DFT (r2SCAN) predicts that As2 Ca1 Pd4 in No. 65 has an average QTAIM charge of Ca of 1.47 e, an average QTAIM charge of Pd of -0.26 e and an average QTAIM charge of As of -0.21 e.
DFT (r2SCAN) predicts that Ca1 In2 Pd5 in No. 71 has an average QTAIM charge of Ca of 1.36 e, an average QTAIM charge of Pd of -0.54 e and an average QTAIM charge of In of 0.67 e.
r²SCAN+rVV10 gives As1 La2 Pt1 in No. 63 an average QTAIM charge of La of 1.58 e, an average QTAIM charge of Pt of -1.50 e and an average QTAIM charge of As of -1.66 e.
DFT (r2SCAN) gives B3 Ba1 Cs1 O6 in No. 150 an average QTAIM charge of Cs of 0.89 e, an average QTAIM charge of Ba of 1.67 e, an average QTAIM charge of B of 2.40 e and an average QTAIM charge of O of -1.63 e.
r²SCAN+rVV10 predicts that P (phosphorus) in No. 10 has an average QTAIM charge of P of 0.00 e.
DFT (r2SCAN) predicts that CaAu11Al in C2/m has an average QTAIM charge of Ca of 1.54 e, an average QTAIM charge of Au of -0.32 e and an average QTAIM charge of Al of 2.00 e.
r²SCAN+rVV10 predicts that Br6 Rb2 Si1 in No. 225 has an average QTAIM charge of Rb of 0.86 e, an average QTAIM charge of Si of 2.36 e and an average QTAIM charge of Br of -0.68 e.
DFT (r2SCAN) predicts that Ir1 Nb1 Pt1 Ru1 in No. 47 has an average QTAIM charge of Nb of 1.59 e, an average QTAIM charge of Ru of -0.13 e, an average QTAIM charge of Ir of -0.66 e and an average QTAIM charge of Pt of -0.80 e.
DFT (r2SCAN) gives C3 Pt2 Ti5 in No. 166 an average QTAIM charge of Ti of 1.65 e, an average QTAIM charge of Pt of -1.22 e and an average QTAIM charge of C of -1.93 e.
DFT (r2SCAN) predicts that CaCuGa4 in Cmcm has an average QTAIM charge of Ca of 1.34 e, an average QTAIM charge of Cu of -0.55 e and an average QTAIM charge of Ga of -0.20 e.
DFT (r2SCAN) gives Cu2 Rh1 Zn5 in No. 139 an average QTAIM charge of Rh of -0.70 e, an average QTAIM charge of Cu of -0.17 e and an average QTAIM charge of Zn of 0.21 e.
r²SCAN+rVV10 predicts that Pd1 Si1 Te4 in No. 36 has an average QTAIM charge of Pd of -0.34 e, an average QTAIM charge of Si of 0.72 e and an average QTAIM charge of Te of -0.10 e.
r²SCAN+U predicts that As2 Cs1 O8 Pu1 in No. 147 has an average QTAIM charge of Cs of 0.92 e, an average QTAIM charge of Pu of 2.78 e, an average QTAIM charge of As of 2.82 e and an average QTAIM charge of O of -1.17 e.
DFT (r2SCAN) gives Y3PtSi3 in Imm2 an average QTAIM charge of Y of 1.65 e, an average QTAIM charge of Pt of -2.13 e and an average QTAIM charge of Si of -0.94 e.
DFT (r2SCAN) gives Fe2PSe3 in Pm an average QTAIM charge of Fe of 0.60 e, an average QTAIM charge of P of -0.20 e and an average QTAIM charge of Se of -0.33 e.
DFT (r2SCAN) gives F6 Hg1 Li1 Rb1 in No. 149 an average QTAIM charge of Rb of 0.94 e, an average QTAIM charge of Li of 0.92 e, an average QTAIM charge of Hg of 1.80 e and an average QTAIM charge of F of -0.61 e.
DFT (r2SCAN) predicts that benitoite-type TlGe3TaO9 has an average QTAIM charge of Tl of 0.87 e, an average QTAIM charge of Ge of 2.53 e, an average QTAIM charge of Ta of 3.12 e and an average QTAIM charge of O of -1.29 e.
DFT (r2SCAN) predicts that Nb1 Ta14 V1 in No. 65 has an average QTAIM charge of Ta of -0.03 e, an average QTAIM charge of Nb of 0.05 e and an average QTAIM charge of V of 0.38 e.
DFT (r2SCAN) predicts that BaF2 (barium fluoride) in No. 189 has an average QTAIM charge of Ba of 1.71 e and an average QTAIM charge of F of -0.85 e.
r²SCAN+rVV10 predicts that ordered Ba0.8Ca0.2Cl2 in No. 166 has an average QTAIM charge of Ba of 1.62 e, an average QTAIM charge of Ca of 1.65 e and an average QTAIM charge of Cl of -0.81 e.
DFT (r2SCAN) predicts that Fe14 Ga1 Ge1 in No. 65 has an average QTAIM charge of Fe of 0.04 e, an average QTAIM charge of Ga of -0.08 e and an average QTAIM charge of Ge of -0.43 e.
DFT (r2SCAN) gives Fe1 Mn1 P2 in No. 11 an average QTAIM charge of Mn of 0.70 e, an average QTAIM charge of Fe of 0.43 e and an average QTAIM charge of P of -0.57 e.
r²SCAN+rVV10 gives C13H10CuN2O6 in No. 2 an average QTAIM charge of N of -1.32 e, an average QTAIM charge of H of 0.22 e, an average QTAIM charge of Cu of 1.19 e, an average QTAIM charge of C of 0.51 e and an average QTAIM charge of O of -1.22 e.
DFT (r2SCAN) predicts that Bi1 In1 Pd5 in No. 123 has an average QTAIM charge of Pd of -0.27 e, an average QTAIM charge of In of 0.85 e and an average QTAIM charge of Bi of 0.51 e.
DFT (r2SCAN) gives Ba1 Mg1 Rh1 in No. 129 an average QTAIM charge of Ba of 0.99 e, an average QTAIM charge of Mg of 1.45 e and an average QTAIM charge of Rh of -2.44 e.
DFT (r2SCAN) gives ZnAuF5 in P-1 an average QTAIM charge of Zn of 1.57 e, an average QTAIM charge of Au of 1.57 e and an average QTAIM charge of F of -0.63 e.
r²SCAN+rVV10 predicts that KIn4I5 in I4/m has an average QTAIM charge of K of 0.82 e, an average QTAIM charge of In of 0.63 e and an average QTAIM charge of I of -0.67 e.
r²SCAN+rVV10 gives Bi2 Ca3 Li3 Sb1 in No. 189 an average QTAIM charge of Li of 0.86 e, an average QTAIM charge of Ca of 1.38 e, an average QTAIM charge of Bi of -2.18 e and an average QTAIM charge of Sb of -2.37 e.
DFT (r2SCAN) predicts that Al2 Au6 Sn1 in No. 12 has an average QTAIM charge of Au of -0.79 e, an average QTAIM charge of Al of 1.95 e and an average QTAIM charge of Sn of 0.84 e.
DFT (r2SCAN) predicts that Cu3AsSe2S2 in Fmm2 has an average QTAIM charge of Cu of 0.51 e, an average QTAIM charge of As of 0.76 e, an average QTAIM charge of Se of -0.47 e and an average QTAIM charge of S of -0.67 e.
DFT (r2SCAN) gives Ir1 Nb1 Ti2 in No. 225 an average QTAIM charge of Ti of 1.24 e, an average QTAIM charge of Nb of 0.05 e and an average QTAIM charge of Ir of -2.53 e.
DFT (r2SCAN) gives Ag2 Zn3 in No. 12 an average QTAIM charge of Ag of -0.24 e and an average QTAIM charge of Zn of 0.16 e.